Calculated properties

ordered WSe0.5Te1.5 (#156) | LDA | relative energy vs. the Imm2 ordering with 36% heteroatomic pairs: 3.067 meV atom⁻¹
ordered WSe1.5Te0.5 (#12) | LDA (remark: doubtful: it includes the strain energy of another functional's geometry) | relative energy vs. the Imm2 ordering with 36% heteroatomic pairs: 0.528 meV atom⁻¹